First-principles data

Within r2SCAN+rVV10, the etch step (*C)3Si• + CH2F2(g) → (*C)3SiF + CH2F(g) (the dangling bond taking F from CH2F2) on 4H-SiC(0001), with one H on each top Si atom (0.98 nm² cell) (remark: on the hexagonally stacked one of this polytype's two terraces; charges from the smooth valence density) is found to have a Bader charge of the reacting Si atom at the transition state of 2.43 e, a Bader charge of the reacting C atom at the transition state of 0.81 e and a Bader charge of the reacting F atom at the transition state of -0.67 e.

Within rev-vdW-DF2, an ordered monolayer of the thiol C6H6S (R-SH → RS* + H*, R = phenyl, H* on a surface anion) on bare MgO(100) surface (2-molecule cell, 3.25 molecules/nm²) (remark: not checked against measurements; protons moved, so the layer isn't quite the equation's product) is found to have a reaction energy per molecule (from the uncoated surface and the gas, negative if favourable) of -0.86 eV and a reaction energy per area (from the uncoated surface and the gas, negative if favourable) of -2.8 eV/nm².

a single Nb atom adsorbed on Ru(0001) with a monolayer of H in the fcc hollow sites was studied in r2SCAN+rVV10, where its distance to the nearest H atom (at the easiest hop's saddle) equals 2.10 Å, its height above the clean surface's outermost atom (at the easiest hop's saddle) equals 0.83 Å, its Bader charge (at the easiest hop's saddle) equals 1.01 e and its magnitude of its Hirshfeld spin moment (at the easiest hop's saddle) equals 0.00 μB.

Al(CH3)2Cl adsorbed on Al-terminated Al3Ta(110) precovered with 7.2 Br per nm² (1.4 nm² cell) was studied in r2SCAN+rVV10//rev-vdW-DF2 (remark: the same calculation in rev-vdW-DF2 missed its lab check on clean surfaces; the surface itself rearranges; the layer rearranges into a lower form than its reference; may include a further rebuilding of the surface), where its adsorption energy (negative if bound) equals -0.62 eV.

Within r2SCAN-D4//ωB97X-D3(BJ), the gas-phase protolysis Mo((CH3)3CN)2(N(CH3)2)2 + N2H4 → Mo((CH3)3CN)2(N(CH3)2)(NH2NH) + HN(CH3)2 (remark: the same calculation in ωB97M-V missed its lab check on activation energies) is found to have an activation enthalpy at 298 K (from separated reactants, singlet path) of 29.8 kJ/mol.

(111) cleavage through a layer of interstitial B in metallic rhodium [Fm-3m, no. 225] (B coverage 4.0 atoms nm⁻² or 1 per 4 primitive 1×1 cells, no net cell charge, cleavage through a 2.19 Å interlayer gap) was studied in r2SCAN+rVV10 on r2SCAN geometries (remark: not checked against measurements; r2SCAN probably overstates the clean faces' magnetism), where its change in the relaxed work of separation per B atom (its segregation energy from the crystal to the new surface, negative if it embrittles) equals -0.20 eV, its relative change in the relaxed work of separation (from the pure crystal's) equals -2.4 % and its relaxed work of separation (both faces together) equals 5.19 J/m².

Within r2SCAN ΔSCF on r2SCAN+rVV10 geometries, a C atom (bonded to 3 H and In; 3.5 Å above the adsorbate-free surface's top heavy atom) of intact adsorbed InMe3 on hydroxylated monoclinic ZrO2(-111), with 4.5 bridging OH per nm² (coverage 0.75 per nm²) (remark: not checked against measurements; a bond of the surface opens) is found to have a core-level C 1s binding-energy shift (relative to C bonded to 3 H and In in gaseous InMe3) of -1.47 eV, an initial-state part of the C 1s shift (relative to C bonded to 3 H and In in gaseous InMe3) of -0.57 eV and a final-state (screening) part of the C 1s shift (relative to C bonded to 3 H and In in gaseous InMe3) of -0.90 eV.

The recoil ejection of Cl from the surface of Cl-modified Cu(110) (5.6 Cl nm⁻² added to the bare surface) (momentum imparted along the outward normal to the topmost atom, Cl, held to the surface by 2 Cl-Cu bonds, 0.72 nm² surface cell at 0 K) was studied in DFT-r2SCAN, where its mean length of its Cl-Cu bonds to the surface (before the kick) equals 2.22 Å, its Bader charge of the kicked Cl (before the kick) equals -0.50 e and its mean Bader charge of the Cu bonded to it (before the kick) equals 0.22 e.